| compound | symmetry | system | functional | lowest optical phonon frequency at Γ (imaginary shown as negative) [cm-1] |
|---|---|---|---|---|
| GeBi4Te7 | P-3m1 | - | r2SCAN+rVV10 | 11.59 |
| Rb₂PbO₂ | No. 19 | - | MACE-MPA-0 (machine-learned potential) | 24.72 |
| TiNb₃ | No. 10 | - | MACE-MPA-0 (machine-learned potential) | 107.8 |
| SnSiGe₂ | No. 156 | +2.4% uniaxial strain along [11-20], other dimensions held | GGA-PBE | 41.06 |
| In₂AlAs₂Sb | No. 156 | at 2 GPa | DFT-LDA | 32.02 |
| ZrSnS4 | P2/m | +2% uniaxial strain along [001] | DFT-LDA | 40.89 |
| AgO₄I | No. 121 | +2% biaxial strain in the (001) plane | PBE+D3(BJ) | 78.11 |
| WMoIrCu | No. 25 | - | SevenNet-0 (machine-learned potential) | 57.96 |